Simulation summary

HfZrCl8 (hafnium zirconium chloride) (P2) | LDA | mixing energy relative to HfCl4 and ZrCl4 in the P-1 structure: -0.158 meV/atom